Simulation summary

formula  space group  system  functional  calculated bandgap [eV]
ordered Mg0.8Zn0.2S  R3m  -  DFT-r2SCAN  3.29
Al2PAs  R3m  +0.75% biaxial strain in the (0001) plane  RS-DDH  2.09